According to a mean-field microkinetic model on r²SCAN+rVV10//rev-vdW-DF2 (worse than guessing on published processes), two-step thermal ALD of Ru on Ru(0001), with a [RuCl2(CO)3]2 dose followed by a HCHO dose (doses: 10 Pa for 2 s then 100 Pa for 10 s, with 5 s purges) (remark: this model missed its lab check; the model has no sink for the precursor's carbon, so any that stays limits growth; no growth of Ru; that may be false, as this functional puts deposition too far uphill) has a net Ru growth per cycle (100 °C) of 0.00 atoms/nm² and a net Ru growth per cycle (200 °C) of 0.024 atoms/nm².